## GeSeS (No. 14), F substituting for Se
DD-RSH-CAM results
ε(+/0) − E_v: 1.59 eV
E_c − ε(+/0): 1.60 eV
ε(0/-) − E_v: 1.81 eV
E_c − ε(0/-): 1.39 eV

## KAuSe (No. 63), H in an interstitial position
r2SCAN+rVV10 with HSE06 band edges results
ε(0/-) − E_v: 1.38 eV
E_c − ε(0/-): 1.36 eV

## HfO2 (No. 29), vacant Hf site
PBE0 results
remark: v_Hf(-4) may not be converged; v_Hf can rearrange into a lower defect
ε(2-/4-) − E_v: 2.37 eV

## wurtzite GaN (P63mc), As on N's site next to Li on Ga's site
HSE06 hybrid DFT results
remark: As_N–Li_Ga(+2) can rearrange into a lower defect; As_N–Li_Ga(+2) has rearranged away from the named sites; As_N–Li_Ga can rearrange into a lower defect
ε(2+/+) − E_v: 0.92 eV
E_c − ε(2+/+): 2.28 eV